Formula; Space group; Method; Result
Sr2BiIrO6; P21/c; r²SCAN; "avg. Bader charge (Sr) 1.63 e; avg. Bader charge (Bi) 1.96 e; avg. Bader charge (Ir) 1.99 e; avg. Bader charge (O) -1.20 e"
AuCu3-type ThIn3; -; r²SCAN; "avg. Bader charge (Th) 1.36 e; avg. Bader charge (In) -0.45 e"
Ti3WMo2B4; Amm2; r²SCAN; "avg. Bader charge (Ti) 1.25 e; avg. Bader charge (W) 0.37 e; avg. Bader charge (Mo) 0.29 e; avg. Bader charge (B) -1.18 e"
Ca3AlN; Pm-3m; r²SCAN; "avg. Bader charge (Ca) 1.34 e; avg. Bader charge (Al) -1.97 e; avg. Bader charge (N) -2.05 e"
FrK5Cl6; C2/m; r2SCAN+rVV10; "avg. Bader charge (Fr) 0.85 e; avg. Bader charge (K) 0.85 e; avg. Bader charge (Cl) -0.85 e"
Li5MnH8; Cmmm; r²SCAN; "avg. Bader charge (Li) 0.88 e; avg. Bader charge (Mn) 0.92 e; avg. Bader charge (H) -0.66 e"
CrPTe; P213; r²SCAN; "avg. Bader charge (Cr) 1.07 e; avg. Bader charge (P) -0.78 e; avg. Bader charge (Te) -0.29 e"
CaY2Cu3; P4/mmm; r²SCAN; "avg. Bader charge (Ca) 1.29 e; avg. Bader charge (Y) 1.51 e; avg. Bader charge (Cu) -1.43 e"
SrCaPd2Zn; Imm2; r²SCAN; "avg. Bader charge (Sr) 1.28 e; avg. Bader charge (Ca) 1.35 e; avg. Bader charge (Pd) -1.22 e; avg. Bader charge (Zn) -0.19 e"
Fe2Ni5Ir; Pbam; r²SCAN; "avg. Bader charge (Fe) 0.61 e; avg. Bader charge (Ni) -0.08 e; avg. Bader charge (Ir) -0.81 e"
Ba2AuIn4Ge3; P-4m2; r²SCAN; "avg. Bader charge (Ba) 1.30 e; avg. Bader charge (Au) -1.09 e; avg. Bader charge (In) 0.19 e; avg. Bader charge (Ge) -0.75 e"
Sr3Co2Ni4P6; Immm; r²SCAN; "avg. Bader charge (Sr) 1.42 e; avg. Bader charge (Co) 0.20 e; avg. Bader charge (Ni) 0.09 e; avg. Bader charge (P) -0.84 e"
C2H8AsNO6; P21/c; r2SCAN+rVV10; "avg. Bader charge (C) 1.00 e; avg. Bader charge (H) 0.47 e; avg. Bader charge (As) 2.83 e; avg. Bader charge (O) -1.24 e; avg. Bader charge (N) -1.16 e"
CaBi2TiO6; R3; r²SCAN; "avg. Bader charge (Ca) 1.57 e; avg. Bader charge (Bi) 1.91 e; avg. Bader charge (Ti) 2.31 e; avg. Bader charge (O) -1.29 e"
Cu3ZnGe; R-3m; r²SCAN; "avg. Bader charge (Cu) -0.08 e; avg. Bader charge (Zn) 0.26 e; avg. Bader charge (Ge) -0.01 e"
Sr3Ag4Al4; I-43m; r²SCAN; "avg. Bader charge (Sr) 1.36 e; avg. Bader charge (Ag) -1.76 e; avg. Bader charge (Al) 0.74 e"
AuSnBi2; P4/nmm; r2SCAN+rVV10; "avg. Bader charge (Au) -0.82 e; avg. Bader charge (Sn) 0.73 e; avg. Bader charge (Bi) 0.05 e"
Cr6RuSi; Pm-3; r²SCAN; "avg. Bader charge (Cr) 0.40 e; avg. Bader charge (Ru) -1.42 e; avg. Bader charge (Si) -1.00 e"
LaNiCuIn5; Imm2; r²SCAN; "avg. Bader charge (La) 1.49 e; avg. Bader charge (Ni) -0.64 e; avg. Bader charge (Cu) -0.55 e; avg. Bader charge (In) -0.06 e"
SrPdAl3; Pnma; r²SCAN; "avg. Bader charge (Sr) 1.25 e; avg. Bader charge (Pd) -3.32 e; avg. Bader charge (Al) 0.69 e"
LaRhPdIn; P-6m2; r²SCAN; "avg. Bader charge (La) 1.51 e; avg. Bader charge (Rh) -0.95 e; avg. Bader charge (Pd) -0.83 e; avg. Bader charge (In) 0.28 e"
face-centered cubic actinium; -; r²SCAN; avg. Bader charge (Ac) 0.00 e
bromine trifluoride; Cmc21; r2SCAN+rVV10; "avg. Bader charge (Br) 1.60 e; avg. Bader charge (F) -0.53 e"
Eu2IrGa3; P63/mmc; r²SCAN; "avg. Bader charge (Eu) 1.20 e; avg. Bader charge (Ir) -1.52 e; avg. Bader charge (Ga) -0.29 e"
Na2MnU2(C2O4)6·4H2O; P-1; r2SCAN+U; "avg. Bader charge (Na) 0.91 e; avg. Bader charge (Mn) 1.62 e; avg. Bader charge (U) 2.81 e; avg. Bader charge (H) 0.64 e; avg. Bader charge (C) 1.76 e; avg. Bader charge (O) -1.26 e"
La3Rh4Sn2; C2/m; r²SCAN; "avg. Bader charge (La) 1.44 e; avg. Bader charge (Rh) -1.04 e; avg. Bader charge (Sn) -0.08 e"
Y5Rh4In; P4/mmm; r²SCAN; "avg. Bader charge (Y) 1.58 e; avg. Bader charge (Rh) -1.69 e; avg. Bader charge (In) -1.16 e"
Sr3Rh3P2; Pnma; r²SCAN; "avg. Bader charge (Sr) 1.30 e; avg. Bader charge (Rh) -0.82 e; avg. Bader charge (P) -0.71 e"
BSeCl; C2/m; r2SCAN+rVV10; "avg. Bader charge (B) 1.32 e; avg. Bader charge (Se) -0.60 e; avg. Bader charge (Cl) -0.73 e"
MgAuZn2; Cmcm; r²SCAN; "avg. Bader charge (Mg) 1.59 e; avg. Bader charge (Au) -1.64 e; avg. Bader charge (Zn) 0.02 e"
ZrMo2Fe9; R-3m; r²SCAN; "avg. Bader charge (Zr) 1.64 e; avg. Bader charge (Mo) 0.29 e; avg. Bader charge (Fe) -0.25 e"
MnCu5Zn8; C2; r²SCAN; "avg. Bader charge (Mn) 0.63 e; avg. Bader charge (Cu) -0.22 e; avg. Bader charge (Zn) 0.06 e"